Crystal & Space group & Functional & Result & measured \\
\hline
tetragonal FeMn4V5 & P4/mmm & r2SCAN + SOC & magneto-crystalline anisotropy energy density K_MCA 0.15 MJ/m³; magnetic anisotropy ΔE 0.012 meV per magnetic atom; spin-only magnetisation 0.14 T & - \\
K2W2O7 & P21/c & r2SCAN meta-GGA & elastic constant C44 25.5 GPa; elastic constant C55 57.7 GPa; elastic constant C66 15.3 GPa; elastic constant C15 7.0 GPa; elastic constant C25 -2.7 GPa; elastic constant C35 -0.5 GPa & - \\
monoclinic NpO5S & C2/c & r2SCAN meta-GGA & electron effective mass along c 0.95 m_e; me* (⊥ bc) 16 m_e & - \\
monoclinic Ge2MgNa4Se6 & C2 & r2SCAN meta-GGA & theoretical bandgap 2.34 eV & band gap = 2.53 eV \\